{"formula": "gaseous Ru(CO)3(py)", "case": "name: tricarbonyl(pyridine)ruthenium", "xc": "G0W0@ωB97X-D3(BJ)//ωB97X-D3(BJ)", "remark": "not checked against measurements", "negative of the energy of occupied level 19 relative to vacuum, counted from the highest, degenerate levels grouped [eV]": 18.2, "negative of the energy of occupied level 20 relative to vacuum, counted from the highest, degenerate levels grouped [eV]": 18.8, "negative of the energy of occupied level 21 relative to vacuum, counted from the highest, degenerate levels grouped [eV]": 21.5, "negative of the energy of occupied level 22 relative to vacuum, counted from the highest, degenerate levels grouped [eV]": 25.2, "negative of the energy of occupied level 23 relative to vacuum, counted from the highest, degenerate levels grouped [eV]": 26.2, "negative of the energy of occupied level 24 relative to vacuum, counted from the highest, degenerate levels grouped [eV]": 30.2}